- the gas-phase reaction GaH2(NEt2) → GaH(NEt2) + H: CCSD(T)//PBE0-D3(BJ) (remark: not checked against measurements) ΔH_diss(298 K) of the bond 347.0 kJ mol⁻¹
- gas-phase reaction Os(PF3)4 → Os(PF3)3 + PF3: r2SCAN-D4//PBE0-D3(BJ) (remark: this method missed its lab check; a ground state's spin is unsure) ΔH_diss(298 K) of the bond 229.4 kJ mol⁻¹
- gas-phase reaction Sc(vinyl)3 → Sc(vinyl)2 + vinyl: ωB97M-V//PBE0-D3(BJ) (remark: not checked against measurements) ΔH_diss(298 K) of the bond 352.5 kJ mol⁻¹, Gibbs energy change on reaction at 298 K and 1 bar 302 kJ mol⁻¹, Gibbs energy change on reaction at 500 K and 1 bar 267 kJ mol⁻¹, Gibbs energy change on reaction at 700 K and 1 bar 232 kJ mol⁻¹
- gas-phase reaction Ga(NMe2)(OiPr)2 → Ga(NMe2)(OiPr) + OiPr: CCSD(T)//PBE0-D3(BJ) (remark: not checked against measurements) ΔH_diss(298 K) of the bond 390.9 kJ mol⁻¹
- gas-phase reaction BBr3(OMe2) → BBr3 + Me2O: PBE0-D3(BJ) (remark: this method missed its lab check) ΔH_diss(298 K) of the bond 52.5 kJ mol⁻¹, molar reaction entropy Δ_rS_m at 298 K and 1 bar 163 J/(mol K)
- gas-phase reaction SiEt(NMe2)3 → Si(NMe2)3 + Et: r2SCAN-D4//PBE0-D3(BJ) ΔH_diss(298 K) of the bond 329.5 kJ mol⁻¹
- gas-phase reaction Mo(C6H6)2 → Mo(C6H6) + C6H6: r2SCAN-D4//PBE0-D3(BJ) (remark: not checked against measurements) ΔH_diss(298 K) of the bond 344.0 kJ mol⁻¹
- gas-phase reaction MoO2(Me-amd)2 → MoO(Me-amd)2 + O, Me-amd: N,N'-dimethylacetamidinato: PBE0-D3(BJ) (remark: not checked against measurements) ΔH_diss(298 K) of the bond 478.4 kJ mol⁻¹, molar reaction entropy Δ_rS_m at 298 K and 1 bar 129 J/(mol K)